Na2MgHgF6 (R3, no. 146), R3 order with 46% unlike pairs | vdW-DF (remark: doubtful: it includes the strain energy of another functional's geometry) | energy relative to the R3 order with 100% unlike pairs: 31.26 meV/atom
Ta5Nb (P-3m1, no. 164), +0.75% uniaxial strain along [0001] | r²SCAN | lattice constant a: 4.671 Å | lattice constant c: 5.758 Å | density: 15.22 g/cm³ | mean distance to the nearest neighbour: 2.851 Å | shortest distance from Nb to its first shell of neighbours: 2.853 Å | longest distance from Nb to its first shell of neighbours: 2.879 Å